Calculated properties

Task: estimate the MACE-MPA-0 (machine-learned potential) result for FeLa2O6Sc [#123].
Answer: softest optical mode frequency at q = 0 (negative if unstable) -131.4 cm⁻¹